First-principles data

## clean Cu(111), Br atom (bonded to 3 Cu of the surface; one of 2 alike) of reacted GaBr3 (split into BrGa (on Cu) and 2 × Br (on Cu)), coverage = 1.14/nm2
PBEsol ΔSCF on r2SCAN+rVV10 geometries results
remark: not checked against measurements; other products may be lower
Br 3d5/2 binding energy shift relative to Br bonded to Ga in gas-phase GaBr<sub>3</sub> (work function of the adsorbate-free surface added): -2.69 eV

## clean Mo(110), Br atom (in Br4Ti; bonded to Ti, and to Mo of the surface; one of 2 alike) of reacted TiBr4 (split into Br2Ti (on Mo) and 2 × Br (on Mo)), coverage = 0.89/nm2
PBEsol ΔSCF on r2SCAN+rVV10 geometries results
remark: not checked against measurements; other products may be lower
Br 3d5/2 binding energy shift relative to Br bonded to Ti in gas-phase TiBr<sub>4</sub> (work function of the adsorbate-free surface added): -1.94 eV

## clean monoclinic ZrO<sub>2</sub>(-111) surface, Br atom (bonded to 2 Zr of the surface) of reacted Br2 (split into Br (on Zr) and Br (on O and Zr)), coverage = 0.75/nm2
HSE06 ΔSCF on r2SCAN+rVV10 geometries results
remark: not checked against measurements; other products may be lower
ΔBE(Br 3d5/2) vs. Br bonded to Br in Br<sub>2</sub>(g): -3.98 eV

## hydroxylated α-Al<sub>2</sub>O<sub>3</sub>(0001) surface with 5.1 terminal and 5.1 bridging OH groups per nm², Br atom (bonded to Al of the surface; accepting an H bond from O) of reacted HBr (split into Br (on Al) and H (on O)), coverage = 0.73/nm2
PBEsol ΔSCF on r2SCAN+rVV10 geometries results
remark: not checked against measurements; other products may be lower
Br 3d5/2 XPS chemical shift referenced to the Br atom bonded to H in the free HBr molecule: -2.70 eV

## α-cristobalite SiO<sub>2</sub>(101) with 4.9 Q³ silanols/nm², Br atom (in BBr2; bonded to B; one of 2 alike) of the adsorbed product of the step O-H* + BBr3 → O-BBr2* + HBr, coverage = 0.61/nm2
HSE06 ΔSCF on r2SCAN+rVV10 geometries results
remark: not checked against measurements; the product may have lower forms
Br 3d5/2 XPS chemical shift referenced to the Br atom bonded to B in the free BBr<sub>3</sub> molecule: -0.86 eV

## Si(111) slab with every first-layer Si singly terminated by H, Br atom (bonded to Si of the surface; one of 2 alike) of reacted Br2 (split into 2 × Br (on Si)), coverage = 0.87/nm2
r2SCAN ΔSCF on r2SCAN+rVV10 geometries results
remark: not checked against measurements; other products may be lower
ΔBE(Br 3d5/2) vs. Br bonded to Br in Br<sub>2</sub>(g): -3.52 eV
Br 3d5/2 XPS shift, initial-state part (ref. Br bonded to Br in Br<sub>2</sub> gas): -1.36 eV
final-state contribution to the Br 3d5/2 core-level shift relative to Br bonded to Br in gas-phase Br<sub>2</sub>: -2.16 eV